CdMg5Ir8Si2 [#38] was studied in DFT-LDA (remark: doubtful: it includes the strain energy of another functional's geometry), where its mixing enthalpy with respect to I4/mmm Ir4Cd3Si and I4/mmm Ir4Mg3Si equals -11.29 meV atom⁻¹.